CaInAlTe4 (space group P4/nbm, no. 125) | PET-MAD-S 1.6 (machine-learned potential) | ΔE_f -0.90 eV per atom
ordered Ga0.75Al0.25P0.25As0.75 (space group P3m1, no. 156), biaxially strained by +2% in the (0001) plane | PBE0 | calculated minimum vertical band gap 2.006 eV
Mg3Ge2CN6 (space group C2/m, no. 12) | DFT-r2SCAN (remark: doubtful: the cell and its end members may not have kept one structure) | excess enthalpy over a mechanical mixture of R-3m MgCN2 and R-3m MgGeN2 354.6 meV/atom
V2Co (space group I4/mcm) | vdW-DF-cx | lowest q = 0 optical phonon frequency ν_opt (minus sign if imaginary) 163.7 1/cm
ordered Cd0.6Zn0.4S0.8Se0.2 (space group R3m, no. 160), -0.5% uniaxial deformation along [11-20] | DFT-PBEsol (remark: without LO-TO splitting) | highest Γ-point phonon frequency 330 1/cm
PdB (space group P4/nmm, no. 129) | DFT-r2SCAN | orientationally averaged unscreened plasma frequency 6.258 eV | intraband plasma energy for polarisation parallel to the basal plane 6.723 eV | ω_p ∥ c 5.205 eV | ρ × λ (directional average) 10.67 10⁻¹⁶ Ω m² | basal-plane resistivity scaling figure of merit (ρ_0λ) 9.894 10⁻¹⁶ Ω m² | ρ_0λ along c 12.64 10⁻¹⁶ Ω m²
CuAu2Zn (space group P4mm, no. 99) | r²SCAN+rVV10 | V/N 15.0 Å^3/atom
CdMg2S2Se (space group R3m, no. 160) | PET-OMat-S+D3(BJ) (machine-learned potential) | lowest q = 0 optical phonon frequency ν_opt (minus sign if imaginary) 42.50 1/cm
antiperovskite Y3TlC | PET-OMAD-S (machine-learned potential) (remark: without LO-TO splitting) | highest Γ-point phonon frequency 328 1/cm
Sr4GeTeI2 (space group P2/m, no. 10), +1.5% uniaxial deformation along [100] | DFT-r2SCAN | lowest q = 0 optical phonon frequency ν_opt (minus sign if imaginary) 29.77 1/cm
Ca3SiO (space group Imma), -1.2% uniaxial strain along [010] | r²SCAN+D4 | E(ε) − E(0) 1.238 meV/atom | longitudinal stress in uniaxial tension (+) or compression (−) -1.620 GPa
ordered Ge1.5Sn1.5C (space group Cm, no. 8) | PET-OMat-S (machine-learned potential) | compression modulus 72 GPa
TiNbNi8Ga2 (space group P-1) | r²SCAN+rVV10 | ΔE_f -0.31 eV per atom
SrBi2ZrO6 (space group R-3, no. 148) | DFT-PBEsol (remark: without LO-TO splitting) | highest Γ-point phonon frequency 637 1/cm
Sc6Bi2SbS3 (space group C2/m) | DFT-HSE06 | V/N 21.5 Å^3/atom
PtAu2 (space group C2/m, no. 12), +2.4% uniaxial deformation along [100] | DFT-r2SCAN | longest Au–neighbour distance in the first coordination sphere 2.938 Å | mean transverse normal strain -1.038 %
ordered In0.5Al0.5Te (space group Cc, no. 9) | DFT-PBEsol | isotropic shear modulus μ (Hill approximation) 15.42 GPa | isotropic Young's modulus in the Voigt–Reuss–Hill (VRH) scheme 37.81 GPa | ν_H 0.226 | longitudinal sound speed in the polycrystalline material 2.811 km s⁻¹ | S-wave velocity of the polycrystalline material 1.673 km s⁻¹
SrGaAlTeSe3 (space group Aem2) | PET-OMAD-S (machine-learned potential) | isotropic shear modulus μ (Hill approximation) 18.18 GPa | isotropic Young's modulus in the Voigt–Reuss–Hill (VRH) scheme 45.40 GPa | ν_H 0.248 | longitudinal sound speed in the polycrystalline material 3.388 km s⁻¹ | S-wave velocity of the polycrystalline material 1.960 km s⁻¹ | Debye temperature from elastic constants 214.6 K
InBi2O4Br (space group P4/mmm, no. 123) | DFT-PBEsol | ΔE_f -1.37 eV per atom
Na2Cu2HfTe4 (space group C2/m, no. 12) | MACE-MPA-0 (machine-learned potential) | ΔE_f -0.64 eV per atom
Ba2CoGe (space group Cm, no. 8) | DFT-r2SCAN | mean density of states in a window of roughly ±0.4 eV centred on E_F 0.621 states/eV per atom | degree of spin polarisation around E_F -11.27 %
Sc2Cu3RhSi4 (space group C222, no. 21) | DFT-PBEsol | ΔE_f -0.67 eV per atom
platinum digermanide (space group Fm-3m, no. 225) | rMS-RPBEl | mean density of states in a window of roughly ±0.2 eV centred on E_F 0.395 states/eV per atom | average v_F 7.774 10⁵ m/s
ordered Al0.75Ga0.25P0.5As0.25Sb0.25 (space group Pmm2, no. 25) | HISS | calculated bandgap 1.48 eV
Li2SrPbAs2 (space group P-3m1) | DFT-PBEsol (remark: without LO-TO splitting) | highest Γ-point phonon frequency 346 1/cm
LaZnSi (space group P4/nmm, no. 129), in the LaZnAl lattice | DFT-PBEsol | mean density of states in a window of roughly ±0.2 eV centred on E_F 0.881 states/eV per atom | orientationally averaged unscreened plasma frequency 3.726 eV | intraband plasma energy for polarisation parallel to the basal plane 4.277 eV | ω_p ∥ c 2.253 eV | ρ × λ (directional average) 14.73 10⁻¹⁶ Ω m² | basal-plane resistivity scaling figure of merit (ρ_0λ) 12.01 10⁻¹⁶ Ω m²
LiZnAsO4 (space group I-4, no. 82) | DFT-PBEsol | Debye temperature from elastic constants 338.9 K
Ga4AlN2Sb3 (space group R3m, no. 160) | DFT-HSE06 | V/N 21.3 Å^3/atom
CsNaHgS2 (space group I-4m2, no. 119) | PBEsol0 | calculated minimum vertical band gap 2.444 eV
PbSc2HfO6 (space group R3, no. 146) | MACE-MPA-0 (machine-learned potential) | isotropic shear modulus μ (Hill approximation) 57.65 GPa | isotropic Young's modulus in the Voigt–Reuss–Hill (VRH) scheme 152.2 GPa | elastic stiffness constant C11 245.3 GPa | elastic stiffness constant C12 124.4 GPa | elastic stiffness constant C13 87.75 GPa | elastic stiffness constant C33 197.2 GPa
PtCo2Pd (space group P4mm) | DFT-PBEsol | lowest q = 0 optical phonon frequency ν_opt (minus sign if imaginary) 103.9 1/cm
Mg4Sc4CoNi (space group Cmmm, no. 65) | DFT-r2SCAN | V/N 20.3 Å^3/atom